Calculated properties

Calculations on a nanosheet of ordered W0.5Mo0.5S1.75Se0.25 with GLLB-SC yield a calculated Eg (direct) of 2.259 eV.